First-principles data

Within r²SCAN, an O atom (bonded to 2 In and 2 Zn at 1.97 to 2.18 Å) in amorphous InGaZnO4 quenched at 3 K/ps (sample 3, generated by quenching, no defect introduced) (remark: such values missed their lab check; a learned potential made the glass) is found to have an electric quadrupole coupling constant C_Q of the O-17 nucleus of -1.94 MHz and a quadrupole asymmetry parameter η of 0.39.
the gas-phase reaction SiH3OCH3 → SiH2OCH3 + H was studied in rev-vdW-DF2//PBE0-D3(BJ) (remark: not checked against measurements), where its molar reaction enthalpy at 298 K equals 373.7 kJ mol⁻¹.
Within transition-state theory on r2SCAN on r2SCAN+rVV10 geometries, one HCl molecule in organosilicate glass (SiCOH) with CH2 as a quarter of its bridges (modelled as Si32C16O48H32) (remark: not checked against measurements; the glass is a bond-switching model; may hold only below about 10^4 Pa; uncertain by an order of magnitude or more; a real film may be far more permeable; in some cells the top is approximate, as no saddle converged, or what the saddle joins is unconfirmed, or the barrier is only a lower bound for its path, or a lower path may be missing) is found to have a 5-cell median of log₁₀ permeability at 25 °C in the dilute limit, with permeability in mol·m/(m²·s·Pa) of -31.2.
A surface Ru atom (bonded to 9 Ru, and to 2 C of the adsorbate; 0.1 Å above the adsorbate-free surface's top heavy atom; one of 2 alike) beside intact adsorbed HfCp2Me2 on bare Ru(0001) surface (areal coverage of 0.99 per square nanometer) was studied in RPBE ΔSCF on r2SCAN+rVV10 geometries (remark: its lab check passed, but had no case like this; at best metastable, as a reacted form is lower), where its binding energy Eb of the ruthenium 3d5/2 level with respect to the Fermi energy after calibration to one experimental line equals 279.67 eV and its EB(Ru 3d5/2) − EB(substrate Ru 3d5/2) equals -0.32 eV.